First-principles data

clean (111) surface of rhodium, surface Rh atom (bonded to 9 Rh, and to W of the adsorbate; level with the adsorbate-free surface's top heavy atom) beside reacted WCl6 (split into Cl5W (on Rh) and Cl (on Rh)), surface concentration Γ = 1.01 nm⁻² / r2SCAN ΔSCF on r2SCAN+rVV10 geometries (remark: its lab check passed, but had no case like this; other products may be lower) / core-level Rh 3d5/2 binding energy (from the Fermi level, calibrated to one measured line): 307.25 eV / core-level Rh 3d5/2 binding-energy shift (relative to the substrate's own line): 0.03 eV / initial-state part of the Rh 3d5/2 shift (relative to the substrate's own line): -0.24 eV / final-state (screening) part of the Rh 3d5/2 shift (relative to the substrate's own line): 0.27 eV